WRu3O8 (P2/m), +3% biaxial strain in the (001) plane / DFT-r2SCAN / volume 10.9 Å³ per atom
ZrSSe, isolated sheet / DFT-r2SCAN (remark: doubtful) / ionization potential 6.20 eV
CdI2-type MgI2 (P-3m1), +1.12% shear strain between [1-100] and [11-20] / DFT (LDA) / energy relative to the unstrained cell 0.224 meV/atom / shear stress 0.204 GPa
monoclinic Cd3S2Se (Cm), biaxially strained by -1.5% in the (100) plane / DFT (LDA) / hole mass (harmonic mean over directions) 0.219 m_e / energy relative to the unstrained cell 2.543 meV/atom / mean in-plane stress, positive in tension -1.071 GPa